Computed values

tungsten carbide (10-10)/AlInAs<sub>2</sub> (001) [zincblende (100)] interface, fit 3
functional: r2SCAN+rVV10
remark: this method failed a lab check: work of separation
W<sub>sep</sub>: 0.818 J/m^2

Ibam SiSe2(110) on P4/nmm AgLaOS(001)
functional: r2SCAN+rVV10
W<sub>sep</sub>: 0.478 J/m^2
shortest interfacial contact distance: 2.66 Å
interface dipole: -0.423 eV

CuPd(110) on Sc2O3(110) (bixbyite structure)
functional: r2SCAN+rVV10
remark: this method failed a lab check: a work of adhesion's change between two substrates
W<sub>sep</sub>: 1.24 J/m^2
work of adhesion W<sub>ad</sub> (at most 2γ_metal): 1.24 J/m^2
Young's contact angle: 111 °

rhombohedral indium monoselenide (0001)/cubic germanium telluride (100) interface, fit 2
functional: r2SCAN+rVV10
W<sub>sep</sub>: 0.278 J/m^2
shortest interfacial contact distance: 3.51 Å
interface dipole: 0.0994 eV

nickel disilicide (110)/InGa<sub>3</sub>N<sub>4</sub> (010) [wurtzite (11-20)] interface
functional: r2SCAN+rVV10
remark: this method failed a lab check: work of separation
W<sub>sep</sub>: 1.68 J/m^2

barium telluride (100)/CaGe<sub>2</sub>O<sub>5</sub> (100) interface
functional: r2SCAN+rVV10
W<sub>sep</sub>: 1.17 J/m^2
shortest interfacial contact distance: 2.52 Å
interface dipole: -2.17 eV

Fm-3m Au(111) on Fd-3m ZnRh2O4(111)
functional: r2SCAN+rVV10
remark: this method failed a lab check: work of separation
W<sub>sep</sub>: 1.82 J/m^2

rubidium selenide (111)/calcium fluoride (111) interface
functional: r2SCAN+rVV10
W<sub>sep</sub>: 0.191 J/m^2
shortest interfacial contact distance: 2.74 Å
interface dipole: -0.593 eV

Nb<sub>2</sub>AlC (0001)/NbRu (101) interface, fit 4
functional: r2SCAN+rVV10
W<sub>sep</sub>: 4.94 J/m^2
shortest interfacial contact distance: 2.55 Å
work function of Nb<sub>2</sub>AlC minus that of NbRu: 0.362 eV

zirconium pentatelluride (010)/palladium (110) interface
functional: r2SCAN+rVV10
W<sub>sep</sub>: 2.00 J/m^2
shortest interfacial contact distance: 2.55 Å
work function of ZrTe<sub>5</sub> minus that of Pd: -0.395 eV

rhodium (001) in contact with spinel-structured magnesium gallate (001)
functional: r2SCAN+rVV10
remark: this method failed a lab check: a work of adhesion's change between two substrates
W<sub>sep</sub>: 1.35 J/m^2
work of adhesion W<sub>ad</sub> (at most 2γ_metal): 1.35 J/m^2
Young's contact angle: 124 °

zinc metastannate (11-20)/magnesium fluoride (100) interface
functional: r2SCAN+rVV10
W<sub>sep</sub>: 2.15 J/m^2
shortest interfacial contact distance: 1.96 Å
interface dipole: -0.185 eV